adsorbate-free Ir(111), band of the rock of CH3 bonded to N (the 2nd highest in wavenumber of 3 such; one mode per cell) at the reacting site before the step SiMe3* → SiMe2* + Me* (earlier: SiMe3(NMe2) dissociates at its bond to NMe2), 1.0 nm² cell / r²SCAN+rVV10 (remark: not checked against measurements) / infrared intensity (per cell, field normal to the surface) 0.0 km/mol
the reaction Ru(CH2CHCHCH2)(PhEt)* → Ru(PhEt)* + CH2CHCHCH2* on Ru(0001) precovered with 1.3 PhEt per nm², 1.59 nm² cell, PhEt: ethylbenzene / harmonic transition-state theory on r²SCAN+rVV10//rev-vdW-DF2 (remark: the same calculation in rev-vdW-DF2 missed its lab check on clean surfaces' barriers; the barrier may be far too high, as the path may not begin at the reactant's lowest pose; DFT didn't follow the whole path; may be too fast, as any rise to the separated fragments isn't counted) / log10 of the reaction probability per collision from the gas (300 °C, if the layer doesn't block it) 0.0